MgZn2-type TmRe2: calculated and measured properties

Lattice constant c: calculated: DFT (PBEsol) 8.639 Å | expt.: 8.761 Å (MgZn2 type (C14))
Lattice constant a: calculated: DFT (PBEsol) 5.335 Å | expt.: 5.359 Å (MgZn2 type (C14))